DFT results

With r2SCAN shifted to the HSE06 gap, we obtain for Ba4Ta2O9 in C2/c a static index of refraction (electronic only) of 1.97, an ε_∞ of 3.89, a RI at 589 nm of 2.01, a long-wavelength refractive-index anisotropy of 0.039, a birefringence (λ = 589 nm) of 0.042 and an Abbe number of 36.
With r2SCAN shifted to the HSE06 gap, we obtain for CaCuN in Cmcm, #63 a static index of refraction (electronic only) of 2.75, an ε_∞ of 7.57, a RI at 589 nm of 2.79, a long-wavelength refractive-index anisotropy of 1.230, a birefringence (λ = 589 nm) of 1.028 and a direct absorption onset at α = 1 μm⁻¹ of 1.47 eV.
With r2SCAN+rVV10 shifted to the HSE06 gap, we obtain for C20H16F8I4O4 in P-1, #2 a static index of refraction (electronic only) of 1.73, an ε_∞ of 2.99, a RI at 589 nm of 1.77, a long-wavelength refractive-index anisotropy of 0.301, a birefringence (λ = 589 nm) of 0.338 and an Abbe number of 27.
Calculations on HgGeF3 in P-1, #2 with r2SCAN+rVV10 shifted to the HSE06 gap yield a static index of refraction (electronic only) of 2.38, an ε_∞ of 5.67, a RI at 589 nm of 2.33, a long-wavelength refractive-index anisotropy of 1.439, a birefringence (λ = 589 nm) of 1.706 and a direct absorption onset at α = 1 μm⁻¹ of 1.46 eV.
With r2SCAN+rVV10 shifted to the HSE06 gap, we obtain for Rb4Cd3Cl10 in I4/mmm a static index of refraction (electronic only) of 1.72, an ε_∞ of 2.94, a RI at 589 nm of 1.74, a long-wavelength refractive-index anisotropy of 0.003, a birefringence (λ = 589 nm) of 0.003 and an Abbe number of 35.
Calculations on V2OF5 in P1 with r2SCAN+U shifted to the HSE06 gap yield a static index of refraction (electronic only) of 1.83, an ε_∞ of 3.35, a RI at 589 nm of 1.95, a long-wavelength refractive-index anisotropy of 0.324, a birefringence (λ = 589 nm) of 0.423 and a direct absorption onset at α = 1 μm⁻¹ of 2.70 eV.
Calculations on AuScS2 in C2/m with r2SCAN shifted to the HSE06 gap yield a static index of refraction (electronic only) of 2.69, an ε_∞ of 7.21, a RI at 589 nm of 3.01, a long-wavelength refractive-index anisotropy of 0.363, a birefringence (λ = 589 nm) of 0.578 and a direct absorption onset at α = 1 μm⁻¹ of 2.40 eV.
Calculations on Bi2Te2Se in P21/m, #11 with r2SCAN+rVV10 shifted to the HSE06 gap yield a static index of refraction (electronic only) of 4.75, an ε_∞ of 22.6, a RI at 589 nm of 4.59, a long-wavelength refractive-index anisotropy of 1.238, a birefringence (λ = 589 nm) of 1.621 and a direct absorption onset at α = 1 μm⁻¹ of 1.02 eV.
With r2SCAN shifted to the HSE06 gap, we obtain for Rb2LiAgF6 in Fm-3m, #225 a static index of refraction (electronic only) of 1.70, an ε_∞ of 2.88, a RI at 589 nm of 1.78, an Abbe number of 8.1, a direct absorption onset at α = 1 μm⁻¹ of 2.84 eV and a calculated absorption edge offset above E_g of 0.17 eV.
In the lab, Li3As (P63/mmc) shows a refractive index of 2.28 (at 589 nm, only one index listed). With r2SCAN shifted to the HSE06 gap, we obtain for lithium arsenide in P63/mmc, #194 a static index of refraction (electronic only) of 2.60, an ε_∞ of 6.75, a RI at 589 nm of 2.93, a long-wavelength refractive-index anisotropy of 0.038, a birefringence (λ = 589 nm) of 0.088 and a direct absorption onset at α = 1 μm⁻¹ of 2.60 eV.
Calculations on RbAuI2 in R-3m with r2SCAN shifted to the HSE06 gap with spin–orbit coupling yield a static index of refraction (electronic only) of 1.68, an ε_∞ of 2.84, a RI at 589 nm of 1.73, a long-wavelength refractive-index anisotropy of 0.278, a birefringence (λ = 589 nm) of 0.316 and an Abbe number of 23.
Calculations on Sr5P3F in P63/mcm, #193 with r2SCAN+rVV10 shifted to the HSE06 gap yield a static index of refraction (electronic only) of 2.65, an ε_∞ of 7.02, a RI at 589 nm of 3.05, a long-wavelength refractive-index anisotropy of 0.045, a birefringence (λ = 589 nm) of 0.018 and a direct absorption onset at α = 1 μm⁻¹ of 1.66 eV.